Computed values

DFT (r2SCAN) gives a Na dopant on a Sn site (Na_Sn) in tetragonal SnZn₂O₄ in P4₁22 (remark: this charge state isn't settled) a distance from the Na atom to its nearest neighbour, O (charge +2) of 2.15 Å, a displacement of the Na atom from the lattice site (charge +2) of 0.27 Å, a distance from the Na atom to its nearest neighbour, O (charge 0) of 2.17 Å, a displacement of the Na atom from the lattice site (charge 0) of 0.29 Å, a distance from the Na atom to its nearest neighbour, O (charge -1) of 2.17 Å and a displacement of the Na atom from the lattice site (charge -1) of 0.29 Å.